Al3TlP4S16 in P-4
functional: HSE06+D3
formation energy: -0.56 eV per atom

Ni8Y3Ge8 in I4/mmm, (001) surface plane, treated as non-magnetic
functional: r2SCAN
work function: 4.69 eV